{"compound": "Mo", "space_group": "Im-3m", "system": "cleavage through a sheet of Zn on Mo sites in the (100) plane, 2.52 Zn per nm² or 1 per 4 primitive cells of the plane, neutral cell, cut between atomic planes 1.58 Å apart", "method": "r²SCAN+rVV10 on r²SCAN geometries", "remark": "the same calculation in r2SCAN missed its lab check; r2SCAN probably overstates the clean faces' magnetism", "relaxed ΔW_sep per Zn atom (bulk-to-surface E_seg, negative if embrittling) [eV]": -1.97, "relative shift of the relaxed separation work from the pure-crystal value [%]": -10.6}